{"formula": "Co3CuAg2Sn2", "sg": "Pmm2", "xc": "GGA-PBE", "electronic density of states near the Fermi level (within about 0.4 eV) [states/eV per atom]": 0.933, "spin polarization near EF [%]": -52.37, "largest local magnetic moment (spin contribution) [Bohr magnetons]": 1.229}
{"formula": "CoPt2Ni", "sg": "Pmmm", "xc": "GGA-PBE", "electronic density of states near the Fermi level (within about 0.4 eV) [states/eV per atom]": 1.226, "spin polarization near EF [%]": -46.45, "largest local magnetic moment (spin contribution) [Bohr magnetons]": 1.911}
{"formula": "InGaNAs", "sg": "Pmm2", "case": "with -2% equibiaxial strain parallel to (100) in the ordered crystal's frame", "xc": "GGA-PBE", "electronic density of states near the Fermi level (within about 0.4 eV) [states/eV per atom]": 0.133}
{"formula": "D019 ZrNi3", "sg": "P63/mmc", "case": "neutral Ni vacancy, 24-atom cell", "xc": "r2SCAN+rVV10", "electronic density of states near the Fermi level (within about 0.4 eV) [states/eV per atom]": 0.382}